formula, symmetry, system, functional, Si–F–Ti bond angle [degrees]
4H-carborundum, P6₃mc, "titanium–fluorine complex (TiSi–FC), 4H polytype, charge -1, C1 symmetry, atom: the defect's F, with 1 Si and 1 Ti as neighbours", r2SCAN, 140